Scandium-site titanium (Ti_Sc) (next to 5 Cl and 1 Co) in Sc7CoCl12 [R-3, no. 148] (substituted fraction x = 1/14) was studied in MACE-MPA-0 (machine-learned potential), where its substitutional energy equals 1.26 eV.
Within DFT-r2SCAN, Ga substituting for Mg in Mg2ZrO4 [I41/amd] (1 in 8) is found to have a substitutional energy of 4.74 eV.
Within MACE-MPA-0 (machine-learned potential), Zn substituting for Ge in beta-Ge3N4 [P63/m] (1 in 18) is found to have a substitutional energy of 2.10 eV.
Within DFT-HSE06, mercury-site indium (In_Hg) (next to 2 Se and 2 Te) in Cd2Hg4Se3Te3 [Cm, no. 8] (substituted fraction x = 1/12) (remark: doubtful) is found to have a substitutional energy of -0.03 eV.
Within PET-MAD-S 1.6 (machine-learned potential), Cd substituting for Tl in Fr2AgTlI6 [Fm-3m] (1 in 4) is found to have a substitutional energy of -0.49 eV.
Silicon-site aluminum (Al_Si) (5-fold site) in GdCoSi3 [I4mm, no. 107] (substituted fraction x = 1/15) was studied in DFT-r2SCAN, where its substitutional energy equals 0.40 eV.
Gold-site cadmium (Cd_Au) in CaAu2In [Fm-3m, no. 225] (substituted fraction x = 1/16) was studied in DFT-HSE06, where its substitutional energy equals 0.55 eV.
Within rev-vdW-DF2, silver-site cadmium (Cd_Ag) in Mg4PdAg2 [R-3m, no. 166] (substituted fraction x = 1/8) (remark: doubtful: it includes the strain energy of another functional's geometry) is found to have a substitutional energy of 0.20 eV.
Strontium-site lanthanum (La_Sr) in SrAuSbSe3 [P21/m, no. 11] (substituted fraction x = 1/4) was studied in r2SCAN+SOC (remark: doubtful: it includes the strain energy of another functional's geometry), where its substitutional energy equals -0.49 eV.
Tantalum-site niobium (Nb_Ta) in Hf2Ta2CN3 [P-3m1, no. 164] (substituted fraction x = 1/8) was studied in DFT-PBEsol, where its substitutional energy equals -0.04 eV.
Within PET-OMat-S (machine-learned potential), Bi substituting for Fe (13-fold site) in Fe5Al8 [I-43m] (1 in 10) is found to have a substitutional energy of 2.94 eV.
Nitrogen-site germanium (Ge_N) in chalcopyrite-type CuPN2 (substituted fraction x = 1/16) was studied in DFT-r2SCAN (remark: doubtful), where its substitutional energy equals 4.52 eV.
Tantalum-site iridium (Ir_Ta) in 211 MAX phase Ta2AlC (substituted fraction x = 1/16) was studied in DFT-HSE06, where its substitutional energy equals 2.21 eV.
Silver-site indium (In_Ag) in B11 TiAg [P4/nmm, no. 129] (substituted fraction x = 1/16) was studied in r2SCAN+rVV10, where its substitutional energy equals -0.27 eV.
Within r2SCAN+D3(BJ)-ATM, lithium-site cadmium (Cd_Li) in RbLiMoO4 [Cc, no. 9] (substituted fraction x = 1/4) (remark: doubtful: it includes the strain energy of another functional's geometry) is found to have a substitutional energy of 4.14 eV.
Palladium-site gold (Au_Pd) (next to 3 Cd and 6 La) in LaPdCd [P31m, no. 157] (substituted fraction x = 1/9) was studied in DFT-HSE06 (remark: doubtful: it includes the strain energy of another functional's geometry), where its substitutional energy equals 0.30 eV.